Computed values

compound & symmetry & system & functional & remark & result & lab value \\
\hline
ordered CdS$_{0.4}$Se$_{0.4}$Te$_{0.2}$ & I4mm & - & PET-MAD-S 1.6 (machine-learned potential) & - & cell volume per atom 23.2 Å³ per atom & - \\
Cr3Nb2WN6 & Cmmm & - & PBEsol & - & cell volume per atom 9.6 Å³ per atom & - \\
zinc-blende gallium phosphide & - & - & HSEsol & - & calculated smallest valence-to-conduction band gap at the same k-point 2.800 eV & smallest direct gap = 2.78 eV (zincblende, 300 K, at zone centre) \\
rutile TiO2 & P42/mnm & -1.5% biaxial strain in the (001) plane & PBEsol & - & calculated smallest valence-to-conduction band gap at the same k-point 1.856 eV & unstrained TiO2 (rutile, P42/mnm): smallest direct gap = 3.2 eV \\
Bi6TeSe5 & P3m1 & - & PET-OMat-S+D3(BJ) (machine-learned potential) & - & C$_{44}$ 25.80 GPa & - \\
AsSbSTe$_{2}$ & - & sheet, under an in-plane biaxial strain of -1.5% & LAK & doubtful & E$_{vac}$ − E$_{VBM}$ 5.97 eV & - \\
TaRuIrCo & Pmmm & +1.6% uniaxial strain along [100], other dimensions held & LDA & - & mean density of states in a window of roughly ±0.2 eV centred on E$_{F}$ 0.838 states/eV per atom; average Fermi velocity 4.060 10⁵ m/s; strain energy per atom 4.628 meV atom⁻¹; uniaxial tensile stress (negative in compression) 7.015 GPa & - \\
Al4PAs3 & P3m1 & - & LDA & - & bulk modulus B$_{0}$ 78 GPa & - \\
MoCr$_{3}$O$_{8}$ & P2/m & uniaxially strained by -1.6% along [001] & LAK & - & mean density of states in a window of roughly ±0.4 eV centred on E$_{F}$ 0.270 states/eV per atom; spin polarization ratio near the Fermi energy 79.09 %; largest local magnetic moment (spin contribution) 2.560 μB & - \\
ordered YSc$_{0.5}$Ga$_{0.5}$N$_{2}$ & R$\bar{3}$m & same cell size and shape as Y$_{2}$ScInN$_{4}$ & MACE-MPA-0 (machine-learned potential) & - & minimum optical phonon frequency ω$_{min}$ at the Γ point (imaginary modes negative) -29.55 cm-1 & - \\
OsFe$_{3}$B$_{8}$ & Amm2 & - & r2SCAN & - & calculated bandgap 0.00 eV & - \\
orthorhombic MgSiN2 & Pna21 & +1.6% biaxial strain in the (001) plane & PBE & - & direction-averaged hole mass m$_{h}$ (harmonic mean) 1.408 mₑ; strain energy per atom 6.433 meV atom⁻¹; average in-plane stress (tensile positive) 5.886 GPa & - \\